Computed values

* silanol-terminated SiO2 (α-cristobalite, (101) face) with 4.9 single ≡Si–OH sites per nm², N atom (in a molecule with no bond to the surface; bonded to 2 C and Hf; one of 4 alike) of intact adsorbed Hf(NEtMe)4, surface concentration Γ = 0.61 nm⁻²: HSE06 ΔSCF on r2SCAN+rVV10 geometries (remark: not checked against measurements; at best metastable, as a reacted form is lower) core-level N 1s binding-energy shift (relative to N bonded to 2 C and Hf in gaseous Hf(NEtMe)4) 0.22 eV
* Si3N4 on the polar faces of GaN, N atom (bonded to 1 H at 1.02 Å and 3 Ga at 1.92 to 1.94 Å; 0.9 Å into the GaN from the interface at the N face (000-1) of GaN) in a stack: PBEsol ΔSCF on HSE06 geometries (remark: atoms' shifts narrowly missed their lab check; one small model of the interface) core-level N 1s binding-energy shift (relative to the mean line inside the GaN) 0.74 eV, initial-state part of the N 1s shift (relative to the mean line inside the GaN) 0.24 eV, final-state (screening) part of the N 1s shift (relative to the mean line inside the GaN) 0.50 eV
* GaN, N vacancy (V_{N}), charge +1, atom: N with 4 Ga at 1.92 to 1.98 Å, 3.2 Å from the defect: PBEsol ΔSCF on r2SCAN geometries (remark: such values missed their lab check) core-level N 1s binding-energy shift (relative to the perfect crystal) 0.45 eV
* Si3N4 on the polar faces of Al0.25Ga0.75N, N atom (bonded to 3 Si at 1.73 to 1.86 Å; 3.0 Å from the defect's centre; 3.9 Å into the amorphous Si3N4 from the interface at the N face (000-1) of Al0.25Ga0.75N) at an N vacancy (charge +2; spin moment 1 μB; 1.8 Å into the amorphous Si3N4 from the interface at the N face (000-1) of Al0.25Ga0.75N) in a stack: PBEsol ΔSCF on HSE06 geometries (remark: atoms' shifts narrowly missed their lab check; one small model of the interface; the mean of any spin-split line; includes this model's interface dipole) core-level N 1s binding-energy shift (relative to the mean line inside the Al0.25Ga0.75N without the defect) 1.14 eV
* 1 ML H(fcc)/Ru(0001), N atom (bonded to 2 H and C, and to Ru of the surface) of intact adsorbed BuNH2, surface concentration Γ = 0.99 nm⁻²: PBEsol ΔSCF on r2SCAN+rVV10 geometries (remark: not checked against measurements) core-level N 1s binding-energy shift (relative to N bonded to 2 H and C in gaseous BuNH2, after adding the adsorbate-free surface's work function) -0.39 eV
* SiO2 on Si3N4, N atom (bonded to 4 Si at 1.74 to 2.02 Å; 2.4 Å from the defect's centre; 6.1 Å into the amorphous Si3N4 from the interface) at an N vacancy (charge -3; 4.6 Å into the amorphous Si3N4 from the interface) in a stack: PBEsol ΔSCF on HSE06 geometries (remark: atoms' shifts narrowly missed their lab check; one small model of the interface; atoms move off their sites) core-level N 1s binding-energy shift (relative to the mean line inside the amorphous Si3N4 without the defect) -1.72 eV, initial-state part of the N 1s shift (relative to the mean line inside the amorphous Si3N4 without the defect) -1.56 eV, final-state (screening) part of the N 1s shift (relative to the mean line inside the amorphous Si3N4 without the defect) -0.16 eV
* clean TiN(100), N atom (bonded to N and 5 Ti of the surface) of adsorbed atomic N, surface concentration Γ = 0.86 nm⁻²: RPBE ΔSCF on r2SCAN+rVV10 geometries (remark: not checked against measurements; a bond of the surface opens) core-level N 1s binding-energy shift (relative to N bonded to 3 H in gaseous NH3, after adding the adsorbate-free surface's work function) -4.56 eV
* beta-N4Si3 (space group P6_3/m), P-C pair (P_{Si}–C_{N}), charge 0, on the N site with 3 Si at 1.73 to 1.74 Å, atom: N with 1 P at 1.69 Å and 2 Si at 1.76 to 1.78 Å, 1.7 Å from the defect: PBEsol ΔSCF on r2SCAN geometries (remark: such values missed their lab check) core-level N 1s binding-energy shift (relative to the same site in the perfect crystal) 0.60 eV, core-level N 1s binding-energy shift (relative to the mean over N's sites in the perfect crystal) 0.69 eV
* Mo(110) with one threefold-site O atom per two top-layer Mo atoms (2×1 periodicity), N atom (in C8H24N4Ta; bonded to 2 C and Ta; one of 3 alike) of reacted Ta(NMe2)5 (split into C8H24N4Ta (on Mo and O) and C2H6N (on Mo)), surface concentration Γ = 0.89 nm⁻²: PBEsol ΔSCF on r2SCAN+rVV10 geometries (remark: not checked against measurements; other products may be lower; the hole is probably overscreened in this small cell) core-level N 1s binding-energy shift (relative to N bonded to 2 C and Ta in gaseous Ta(NMe2)5, the mean over its unlike such atoms, after adding the adsorbate-free surface's work function) 0.70 eV
* slab of GaN with SiO2-covered polar faces, N atom (bonded to 4 Ga at 1.91 to 2.08 Å; 2.3 Å from the defect's centre; 3.3 Å into the GaN from the interface at the N face (000-1) of GaN) at interstitial H (charge -1; 2.0 Å into the GaN from the interface at the N face (000-1) of GaN) in a stack: r2SCAN ΔSCF on HSE06 geometries (remark: atoms' shifts narrowly missed their lab check; one small model of the interface) core-level N 1s binding-energy shift (relative to the mean line inside the GaN without the defect) -0.68 eV
* bare rutile TiO2(110), N atom (in C6H18HfN3; bonded to 2 C and Hf; N-C 1.45 to 1.47 Å, N-Hf 2.07 Å) of the adsorbed product of the step Hf(NMe2)4 → Hf(NMe2)3* + NMe2*, coverage 0.87 per nm²: PBEsol ΔSCF on r2SCAN+rVV10 geometries (remark: not checked against measurements; the product may have lower forms) core-level N 1s binding-energy shift (relative to N bonded to 2 C and Hf in gaseous Hf(NMe2)4) 0.58 eV
* clean Si-Co-Si trilayer-terminated CoSi2(111), N atom (bonded to N, and to Si and Co of the surface) of intact adsorbed N2O, surface concentration Γ = 0.91 nm⁻²: PBEsol ΔSCF on r2SCAN+rVV10 geometries (remark: not checked against measurements; at best metastable, as a reacted form is lower) core-level N 1s binding-energy shift (relative to N bonded to N in gaseous N2O, after adding the adsorbate-free surface's work function) -4.56 eV